DFT results

MACE-MPA-0 (machine-learned potential) run on Ru4Pd4Ni (space group I4/mmm) (remark: without LO-TO splitting) finished: highest zone-center phonon = 193 cm-1
PET-OMat-S (machine-learned potential) run on Li1 Sc1 Se2 (space group P3m1, #156) (remark: without LO-TO splitting) finished: highest zone-center phonon = 353 cm-1
MACE-MPA-0 (machine-learned potential) run on Au3 Ti1 (space group Pm-3m, #221) (remark: without LO-TO splitting) finished: highest zone-center phonon = 117 cm-1
DFT-PBEsol run on Mg3Au4Al (space group I4/mmm) (remark: without LO-TO splitting) finished: highest zone-center phonon = 286 cm-1
EAM (force field) run on Fe3Ni2 (space group R-3m) (remark: without LO-TO splitting) finished: highest zone-center phonon = 282 cm-1
PET-OMat-S (machine-learned potential) run on O5 Se1 Ti1 (space group C2/c, #15) (remark: without LO-TO splitting) finished: highest zone-center phonon = 912 cm-1
DFT-r2SCAN run on Fe2 Si2 Th1 (space group I4/mmm, #139) (remark: without LO-TO splitting) finished: highest zone-center phonon = 422 cm-1
DFT-r2SCAN run on Au1 Ti3 (space group Pm-3m, #221), fixed Ti₃Cu cell (remark: without LO-TO splitting) finished: highest zone-center phonon = 298 cm-1
SevenNet-l3i5 (machine-learned potential) run on Cu12 Mg3 W1 (space group P4/mmm, #123) (remark: without LO-TO splitting) finished: highest zone-center phonon = 318 cm-1
DFT-PBEsol run on Hf1 Na2 O6 Ta1 (space group P4/mmm, #123) (remark: without LO-TO splitting) finished: highest zone-center phonon = 855 cm-1
DFT-HSE06 run on C2 Ca1 Co1 Os1 (space group I-4m2, #119) (remark: without LO-TO splitting) finished: highest zone-center phonon = 638 cm-1
DFT-PBEsol run on Al3P2As (space group P3m1), at 4 GPa (remark: without LO-TO splitting) finished: highest zone-center phonon = 457 cm-1